compound & symmetry & system & functional & remark & result \\
\hline
zb-GaN:Mg,Ti with Mg on 25% and Ti on 25% of cation sites & - & fully relaxed Ga24Mg12Ti12N48 supercell, one special quasi-random structure & HSE06 on r2SCAN+rVV10 geometries & not checked against measurements & VBM relative to wurtzite, aligned at the anions 0.02 eV; shift of the conduction band minimum from its wurtzite-phase value, referenced to the anions -0.27 eV \\
electron attachment to an isolated Ge(SiH3)2 molecule with dissociation into neutral Ge(SiH3) and the SiH3⁻ anion & - & - & CCSD(T)//ωB97X-D3(BJ) & not checked against measurements & thermochemical onset at 0 K 1.10 eV \\
polar o-phase (Pca21) ZrO2 (011) film with 5 layers of metal ions and vacuum on both sides & - & bulk polarization along c, pristine surfaces & r2SCAN on r2SCAN+rVV10 geometries & not checked against measurements; includes the effect of the field from its faces' net charge; it may have no barrier to the lower form; only metastable & surface excess energy per unit area relative to the parent crystal, averaged over both sides 1.704 J/m^2; E − E(bulk monoclinic P21/c) 854.8 meV per cation \\
clean tungsten (110) surface & - & reaction Mo(PhEt)2 → C16H19Mo* + H* (by C-H scission; Mo(PhEt)2 = bis(ethylbenzene)molybdenum) at a full inhibitor layer of bis(dimethylamino)dimethylsilane (bound by SiMe2(NMe2)2 → SiC4H12N* + C2H6N*; 1.3 per nm²), 1.48 nm² surface unit cell, gas-phase pressure of 10 Pa & transition-state theory on r2SCAN+rVV10 & not checked against measurements; a structure isn't fully relaxed; the inhibitors move aside, over an unknown barrier; with estimated vibrations & log10 of the reaction probability at 250 °C -9.3 \\
adatom of H on free-standing monolayer WSe2 (2H) under 4% biaxial tension & - & - & r2SCAN+rVV10 with spin–orbit coupling & depends on the cell's size; the same atoms are lower as another defect; such values missed their lab check & charge-state transition level (+1/0) referenced to the VBM 0.47 eV; charge-state transition level (+1/0) under the CBM 0.49 eV; vacuum-referenced (+1/0) charge transition level -4.79 eV; charge-state transition level (0/−1) referenced to the VBM 1.14 eV; charge-state transition level (0/−1) under the CBM -0.18 eV; vacuum-referenced (0/-1) charge transition level -4.12 eV \\
amorphous oxide with a metal composition of In:Ga:Zn = 5:1:3 & - & O atom (bonded to 2 In and 2 Zn at 1.89 to 2.29 Å), defect-free quenched configuration #4 & LAK on r2SCAN geometries & such values missed their lab check; a learned potential made the glass & ¹⁷O C_Q 1.65 MHz \\
WSi2 & I4/mmm & substitutional tantalum on the silicon site (Ta_Si) & PBEsol on r2SCAN geometries & not checked against measurements; may not be converged with the cell's size & defect formation energy of dissolved Ta, chemical potentials fixed by bulk Ta and bulk Si 2.79 eV \\
free-standing Hf0.5Zr0.5O2 slab (parent phase: monoclinic P21/c, orientation: (-101), cation layers: 8) & - & cations ordered in alternating Hf and Zr planes, 3 H2O per surface, in-plane cell area 35 Å² & one-shot HSE06 on r2SCAN+rVV10 orbitals and geometries & not checked against measurements & total energy referenced to the bulk monoclinic (P21/c) crystal and isolated H2O molecules at T = 0 K -55.7 meV per cation \\